Simulation summary

Crystal & Space group & Case & Method & Remark & Cl 2p BE shift referenced to the chlorine-on-phosphorus defect with charge +2 [eV] & Cl 2p initial-state CLS vs. Cl_P (q = +2) [eV] & Final-state screening term in ΔE_B(Cl 2p) relative to Cl_P(q = +2) [eV] \\
\hline
zinc-blende gallium monophosphide & No. 216 & chlorine incorporated on the phosphorus sublattice (Cl_P), charge 0, atom: Cl with 4 Ga at 2.37 to 2.90 Å, part of the defect & r²SCAN ΔSCF & such values missed their lab check, which had only other elements; one k-point can split like atoms by about 0.3 eV & -1.26 & -1.39 & 0.13 \\